DFT results

formula & symmetry & case & theory & remark & η$_{PV}$ (450 nm laser illumination) [%] & open-circuit voltage (V$_{OC}$) at a laser wavelength of 450 nm [V] & zero-bias spectral responsivity (SR) at a laser wavelength of 450 nm [mA/W] & fill factor (FF) under a 450 nm laser [%] \\
\hline
CdBeSe$_{2}$ & No. 122 & light: 450, lifetime: 1, gap: HSE06, bands: semilocal & a photovoltaic cell's simulation (drift-diffusion, with HSE06's gap and AMSET on r2SCAN's bands) & - & 41.6 & 2.21 & 251 & 75 \\
Mg$_{2}$ZnTe$_{3}$ & No. 36 & light: 450, lifetime: 1, gap: HSE06, bands: semilocal & a photovoltaic cell's simulation (drift-diffusion, with HSE06's gap and AMSET on r2SCAN's bands) & - & 57.2 & 2.22 & 309 & 83 \\
Ca2AsI & R-3m & light: 450, lifetime: 1, gap: HSE06, bands: semilocal & a photovoltaic cell's simulation (drift-diffusion, with HSE06's gap and AMSET on r2SCAN's bands) & - & 49.6 & 1.70 & 356 & 82 \\
disilver selenide & No. 87 & light: 450, lifetime: 1, gap: own, bands: semilocal, shift: 0.9 & a device simulation on DFT inputs & with an input set by hand & 0.90 & 1.89 & 10 & 51 \\
MgHgZn$_{2}$S$_{4}$ & No. 82 & light: 450, lifetime: 1, gap: HSE06, bands: semilocal & a photovoltaic cell's simulation (drift-diffusion, with HSE06's gap and AMSET on r2SCAN's bands) & - & 62.4 & 2.14 & 336 & 87 \\
Mg2SnGeP4 & I-4 & light: 450, lifetime: 1, gap: HSE06, bands: semilocal & a photovoltaic cell's simulation (drift-diffusion, with HSE06's gap and AMSET on r2SCAN's bands) & - & 55.3 & 1.76 & 355 & 88 \\